Simulation summary

Within r2SCAN meta-GGA, a Zn atom (bonded to 4 O; 3.24 Å from the defect) at interstitial H (charge -1; as a hydroxyl; nearest metals Ga at 2.2 Å, Zn at 2.4 Å, In at 2.7 Å, Ga at 2.8 Å and Zn at 2.9 Å) in amorphous InGaZnO4 of low density (5.53 g/cm³) (remark: such values missed their lab check; a learned potential made the glass; metals trap two of the electrons, and in HSE06 such forms are almost never as stable as charge +1; includes a lasting rearrangement of the glass) is found to have a quadrupole coupling C_Q of ⁶⁷Zn of -21.5 MHz and a field-gradient asymmetry η of 0.66.